First-principles data

## Ni2AlB2 in Cmmm
PBEsol results
remark: without LO-TO splitting
highest optical phonon frequency at Γ: 890 1/cm